At the RPBE//rev-vdW-DF2 level, the reaction Ir(hfac)(CO)2* → Ir(hfac)(CO)* + CO* on Ir(111) precovered with 1.2 hfac per nm² (1.61 nm² cell, hfac: hexafluoroacetylacetonate) shows an activation barrier from the adsorbed reactant of 1.30 eV, an energy of the transition state relative to the gas-phase reactant of 0.82 eV and an energy of the transition state less that on the clean surface, both relative to the gas of 0.66 eV.